HSE06 predicts that PuMnBe2H8 (P-31m, #162) has a calculated E_g^dir of 2.65 eV.